[r²SCAN] chalcopyrite CuGaSe2 (space group I-42d): shear modulus (Hill average) = 32.37 GPa, Young's modulus (Hill average) = 84.11 GPa, elastic constant C11 = 96.62 GPa, elastic constant C12 = 55.35 GPa, elastic constant C13 = 56.58 GPa, elastic constant C33 = 98.13 GPa
[PET-OMat-S (machine-learned potential)] Co3ZnAl2 (space group P4/mmm, tetragonal): shear modulus (Hill average) = 102.9 GPa, Young's modulus (Hill average) = 256.9 GPa, elastic constant C11 = 264.7 GPa, elastic constant C12 = 123.3 GPa, elastic constant C13 = 124.2 GPa, elastic constant C33 = 258.7 GPa
[rVV10] BiSb3S4Se2 (space group Cm): shear modulus (Hill average) = 21.40 GPa, Young's modulus (Hill average) = 53.38 GPa, highest zone-centre vibration of the computed cell = 249.9 cm⁻¹, Poisson's ratio (Hill average) = 0.247
[GGA-PBEsol] Nb4W5 (space group P-3m1): shear modulus (Hill average) = 99.98 GPa, Young's modulus (Hill average) = 265.4 GPa, elastic constant C11 = 385.4 GPa, elastic constant C12 = 193.3 GPa, elastic constant C13 = 192.5 GPa, elastic constant C33 = 373.8 GPa
[rev-vdW-DF2] SiSb2Te4 (space group R-3m, rhombohedral): shear modulus (Hill average) = 26.56 GPa, Young's modulus (Hill average) = 64.37 GPa, elastic constant C11 = 82.70 GPa, elastic constant C12 = 16.70 GPa, elastic constant C13 = 23.69 GPa, elastic constant C33 = 48.55 GPa
[MACE-MPA-0 (machine-learned potential)] Mg6PdIn2 (space group P-62m, hexagonal): shear modulus (Hill average) = 18.94 GPa, Young's modulus (Hill average) = 49.09 GPa, elastic constant C11 = 77.73 GPa, elastic constant C12 = 28.83 GPa, elastic constant C13 = 29.71 GPa, elastic constant C33 = 43.49 GPa
[GGA-PBEsol] AlAsS3Se (space group P1, triclinic): shear modulus (Hill average) = 12.35 GPa, Young's modulus (Hill average) = 30.61 GPa, Poisson's ratio (Hill average) = 0.239, longitudinal speed of sound in a polycrystal = 3.365 km/s, transverse speed of sound in a polycrystal = 1.971 km/s
[GGA-PBEsol] SrCa3Au2Sb2 (space group P-4m2): shear modulus (Hill average) = 27.47 GPa, Young's modulus (Hill average) = 69.31 GPa, highest zone-centre vibration of the computed cell = 209.8 cm⁻¹, energy of mixing from Sr2AuSb and Ca2AuSb in the Fm-3m structure = 8.144 meV/atom, Poisson's ratio (Hill average) = 0.262, longitudinal speed of sound in a polycrystal = 3.574 km/s